HfZrSO3 (Amm2)
functional: TPSS
remark: doubtful: it includes the strain energy of another functional's geometry
mixing energy relative to HfZrO4 and HfZrS4 in the Cmmm structure: 80.56 meV per atom